orthorhombic Y$_6$Zn$_5$In (Immm) / r2SCAN / shear modulus: 38.7 GPa / elastic modulus: 96.9 GPa / Poisson coefficient: 0.25 / mass density: 5.78 g/cm3 / bulk modulus −V(∂P/∂V): 64.8 GPa / A$_U$: 0.75
monoclinic ZnAs$_4$ (P2$_1$/c) / r2SCAN / small-sphere absorption in water over the 400–700 nm range: 6.7 μm²/μm³ / small-sphere absorption in water over the 700–1350 nm range: 1.6 μm²/μm³
monoclinic ZnAu$_2$Cl$_8$ (C2/c) / r²SCAN+rVV10 / average Bader charge of Zn: 1.22 e / average Bader charge of Au: 0.85 e / average Bader charge of Cl: -0.37 e
tetragonal La$_2$MnRh$_3$Ge$_4$ (P$\bar{4}$m2) / r2SCAN / La-5d N(E$_F$) per eV per La atom: 0.69 / La-4f N(E$_F$) per eV per La atom: 0.076 / Mn-3d N(E$_F$) per eV per Mn atom: 0.42 / Rh-4d N(E$_F$) per eV per Rh atom: 0.51 / Ge-4s N(E$_F$) per eV per Ge atom: 0.027 / Ge-4p N(E$_F$) per eV per Ge atom: 0.27
Fe2Al (P-3m1) / r2SCAN / relative change in magnetic moment per unit volumetric strain, (dM/M)/(dV/V): 0.66 / bulk modulus −V(∂P/∂V): 154 GPa
HgSbAs (P3m1) / r²SCAN+rVV10 / average interband ε₂ between 800 and 2500 nm: 28
tetragonal CuIn$_8$ (I4/mmm) / r2SCAN / width of the hyperbolic frequency range: 0.00 eV / average interband ε₂ between 800 and 2500 nm: 76
monoclinic Tl$_2$AgCeCl$_6$ (P2$_1$/c) / r²SCAN+U / m(Ce): 0.99 μB
tetragonal Sr$_3$MgIn$_2$ (P4/mmm) / r2SCAN / shear modulus: 16.9 GPa / elastic modulus: 41.8 GPa / Poisson coefficient: 0.24 / mass density: 4.15 g/cm3 / bulk modulus −V(∂P/∂V): 27.0 GPa / A$_U$: 2.3
Cs2Cu2MgBr6 (C2/m) / r²SCAN+rVV10 / m$_e$*[010]: 0.26 m₀ / effective electron mass in the a direction: 0.26 m₀ / out-of-plane (⊥ ab) electron effective mass m*: 0.37 m₀
poitevinite (CuSO$_4$·H$_2$O) / HSE06 / computed band-gap energy: 4.24 eV
monoclinic Sr$_2$CaYTe$_4$ (P2/m) / r²SCAN+rVV10 / average atomic basin volume of strontium from Bader analysis: 20.2 Å^3 / average atomic basin volume of calcium from Bader analysis: 14.7 Å^3 / average atomic basin volume of yttrium from Bader analysis: 17.6 Å^3 / average atomic basin volume of tellurium from Bader analysis: 48.1 Å^3
Y3NS3 (P21/c) / r2SCAN / nearest-neighbour Y–N distance: 2.17 Å / nearest-neighbour Y–S distance: 2.67 Å
hexagonal CaLa$_5$Al$_3$ (P6$_3$/mcm) / r2SCAN / real part of the dielectric function at 633 nm: -6.3 / ε″(633 nm): 24
Sr3Ag2I8 (C2/m) / r²SCAN+rVV10 / enthalpy of formation: -1.40 eV/atom
monoclinic Pd$_4$Ag$_2$Au$_3$ (C2/m) / r2SCAN / elastic stiffness constant C$_{46}$: -0.3 GPa
monoclinic Ag$_2$Mg$_3$Cl$_8$ (C2/m) / r2SCAN / energy separation between the two highest valence bands: 0.31 eV
tetragonal YAu$_2$Al$_4$Si (P4/nmm) / r2SCAN / yttrium 4d occupation number per atom: 2.1 / band center ε_4d − E$_F$ of occupied Y states: -2.89 eV / gold 5d occupation number per atom: 9.5 / band center ε_5d − E$_F$ of occupied Au states: -6.53 eV / aluminum 3p occupation number per atom: 2.2 / band center ε_3p − E$_F$ of occupied Al states: -4.28 eV
trigonal FeCu$_3$Al$_6$ (P3m1) / r2SCAN / plasma energy: 3.50 eV / Fermi-surface rms average of v$_F$: 5.26 ×10⁵ m/s / interconnect figure of merit ρλ: 23.0 ×10⁻¹⁶ Ω m² / minimum plasma frequency: 1.82 eV / largest principal plasma frequency: 4.08 eV / ρ$_{0λ}$ along the best axis: 17.3 ×10⁻¹⁶ Ω m²
SrBi5O9 (P1) / r²SCAN+rVV10 / EFG V$_{zz}$ (Sr): 4.87 ×10²¹ V/m² / η of the EFG at Sr: 0.54 / magnitude of the Sr quadrupole coupling constant: 35.9 MHz / position of the highest-frequency peak in the strontium NQR spectrum: 5.84 MHz
CoPdPt (Cmcm) / r2SCAN / perceptual lightness L*: 86 / CIELAB a* (+ red, − green): 0.00 / CIELAB yellow-blue coordinate b*: 2 / CIELAB chroma C*: 2
hexagonal FeCo$_5$Ge$_3$ (P6$_3$/mcm) / r2SCAN / Fe-3d N(E$_F$) per eV per Fe atom: 0.54 / Co-3d N(E$_F$) per eV per Co atom: 0.60 / Ge-4s N(E$_F$) per eV per Ge atom: 0.017 / Ge-4p N(E$_F$) per eV per Ge atom: 0.14
antifluorite potassium monoxide / r2SCAN / electron effective mass: 0.42 m₀
hexagonal Zr$_4$InSbN$_2$ (P$\bar{6}$m2) / r2SCAN / shear modulus: 62.8 GPa / elastic modulus: 164 GPa / Poisson coefficient: 0.31 / mass density: 7.46 g/cm3 / bulk modulus −V(∂P/∂V): 141 GPa / A$_U$: 0.64